compound  symmetry  functional  theoretical absorption onset relative to the band gap [eV]  E_onset (direct absorption, α = 10/μm) [eV]  coefficient of direct absorption for 589 nm light [per μm]  ideal PCE at 0.5 μm absorber thickness (direct transitions only) [%]
Ba3ScNp2O9  Cm  r2SCAN shifted to the HSE06 gap  0.83  3.38  0.00  1.6
RbLiFe2I8  P-3  r2SCAN+U+rVV10 shifted to the HSE06 gap  0.10  2.46  0.00  15.5